With rev-vdW-DF2, we obtain for the transition state for diffusion of B into the stepped Mo(321) surface (1.8 B atoms/nm², between its most stable site up to 2.15 Å deep and that 2.15 to 4.3 Å deep) a height of B above the clean surface's top atoms of -3.86 Å, a distance from B to the nearest Mo of 2.04 Å and a Bader charge of B of -0.74 e.